Computed values

1. Bi8CsK4W52Zr8 in P4/mmm: r2SCAN+rVV10 (remark: the magnetic order is undecided) max. atomic moment 0.09 μ_B, magnetization 0.00 T, absolute spin polarisation at the Fermi level 1 %
2. LaHfSb in I4/mmm: DFT-r2SCAN max. atomic moment 0.20 μ_B, magnetization 0.00 T, absolute spin polarisation at the Fermi level 0.00 %, energy change from FM to the most stable non-FM ordering -4 meV per magnetic atom
3. Mn2Fe3O2 in I4/mmm: DFT-r2SCAN max. atomic moment 3.94 μ_B, magnetization 2.55 T, absolute spin polarisation at the Fermi level 33 %, energy change from FM to the most stable non-FM ordering 9 meV per magnetic atom
4. Al20Ga6Na2NiO41 in C2/m: DFT-r2SCAN max. atomic moment 1.61 μ_B, magnetization 0.00 T, energy change from FM to the most stable non-FM ordering -7 meV per magnetic atom